Calculated properties

When the surface reaction CoH(PF$_{3}$)$_{3}$_ads → Co(PF$_{3}$)$_{3}$_ads + H_ads on CoSi(100), Co/Si termination is calculated with r²SCAN+rVV10//rev-vdW-DF2 (remark: the same calculation in rev-vdW-DF2 missed its lab check; the energy of spin polarization is rev-vdW-DF2's; the slab's lower magnetic state isn't used), the activation barrier from the adsorbed reactant is 0.28 eV.